Calculated properties

We ran r2SCAN+rVV10 on a (100) slab of monoclinic PbS₃ in P2₁/m and found that its surface energy per unit area is 0.24 J/m². When cubic CsMnF3 in Pm-3m is calculated with r2SCAN+U, the calculated smallest direct gap is 5.12 eV and the calculated band gap with SOC is 5.06 eV. When tetragonal ZrGeTe in P4/nmm is calculated with DFT (PBEsol), the ΔH_f is -0.88 eV per atom. When monoclinic Ag₂Al₂TeS₃ in C2 is calculated with derived from HSE06, and from the study of self-trapping (r2SCAN, with the carrier's self-interaction removed), with any spin-orbit correction, the calculated band gap (including any spin-orbit correction) minus the self-trapped hole level depth is 2.16 eV. We ran r2SCAN+rVV10 on orthorhombic Ba₂YInTe₅ in Cmc2₁ and found that its ΔH_f is -1.57 eV per atom. When the (010) surface of SrB2S4 in P21/c is calculated with r2SCAN meta-GGA, the surface energy per unit area is 0.25 J/m². When a (10-10) slab of hexagonal MnFeAl in P6₃/mmc is calculated with r2SCAN meta-GGA (remark: perhaps lowered by a distortion), the surface energy per unit area is 2.28 J/m². When monoclinic Pb₁₅CrS₄₈ in Cm is calculated with PBE0, the E_g (PBE0) is 1.75 eV. We ran r2SCAN meta-GGA on triclinic Sr₇Pa₄MoF₄₄ in P1 and found that its mass per unit volume is 4.65 g/cm^3, its energy relative to the most stable decomposition products is 40 meV/atom and its cohesive energy per atom is 5.11 eV per atom. We ran r2SCAN+rVV10 on La2NBr2 in R-3m and found that its ΔH_f is -1.93 eV per atom. We ran r2SCAN meta-GGA on monoclinic CaPt₅Si₁₂ in C2/m and found that its mass per unit volume is 7.46 g/cm^3, its energy relative to the most stable decomposition products is 34 meV/atom, its cohesive energy per atom is 5.28 eV per atom and its N(E_F) is 0.16 per eV per atom. We ran r2SCAN+rVV10 on Li2Ba2Zn15 in R-3m and found that its Wulff shape elongation is 1, its Wulff shape flatness is 1.077, its percentage of total facet area from the dominant form in the equilibrium morphology is 32 %, its area-weighted mean surface energy from the Wulff construction is 0.92 J/m², its E_form (5 nm NP) is -0.053 eV per atom and its Wadell sphericity of the Wulff polyhedron is 0.96. When a (101) slab of tetragonal In₂Se₂S in I4₁md is calculated with r2SCAN+rVV10, the surface energy per unit area is 0.50 J/m². When a (010) slab of orthorhombic Ti₃CuO in Cmcm is calculated with r2SCAN+rVV10, the work function φ is 3.88 eV. When cubic ZrFe₄Al in F-43m is calculated with r2SCAN meta-GGA, the incompressibility is 132 GPa. We ran r2SCAN meta-GGA on Nb₇Co₆ μ phase and found that its atomic volume is 14.4 Å3/atom. We ran r2SCAN meta-GGA on tetragonal TiTa₄Nb₄ in I4/mmm and found that its magnetic moment is 0.00 Bohr magnetons per atom. We ran r2SCAN+rVV10 on monoclinic Ag₂In₂SiS₆ in Cc and found that its ΔH_f is -0.64 eV per atom. We ran r2SCAN meta-GGA on the (211) surface of ZnO2 in Pa-3 (remark: may be polar) and found that its surface energy per unit area is 1.17 J/m². We ran r2SCAN meta-GGA on a (0001) slab of rhombohedral In₆ReO₁₂ in R-3 and found that its r²SCAN adsorption energy E_ads of molecularly adsorbed H₂ is -0.06 eV. When tetragonal MgZnGe₂P₄ in I-4 is calculated with the study of doping limits (r2SCAN, against HSE06's band edges), the E_pin(p-type) − E_VBM is 0.49 eV and the n-type doping limit (E_CBM − E_F) is 0.341 eV. We ran r2SCAN+rVV10 on tetragonal In₂SbSe in P4/mmm and found that its magnetic moment is 0.00 Bohr magnetons per atom. When Bi3SbTe6 in R-3m is calculated with HSE06 hybrid DFT, the calculated smallest direct gap is 0.76 eV and the calculated band gap with SOC is 0.09 eV. We ran r2SCAN+rVV10 on triclinic SrBi₅O₉ in P1 and found that its atomic volume is 17.0 Å3/atom.